beta-Si3N4, initial structure: P63 | DFT (PBEsol) | energy relative to the I-43d structure -84.06 meV/atom